We ran r2SCAN+U on the (20-1) Sr2CrMoO6 surface (C2/m, No. 12) (terminated by half a plane of Cr over 2 O) and found that its magnetization integrated within the sphere around each topmost Cr atom is 2.05 μ_B and its magnetization integrated within the sphere around each topmost Mo atom is 0.43 μ_B.

When the (10-14) CaMn(CO3)2 surface (R-3, No. 148) (terminated by O over O and CaMnC2O2) is calculated with r2SCAN+U, the magnetization integrated within the sphere around each topmost Mn atom is 4.21 μ_B.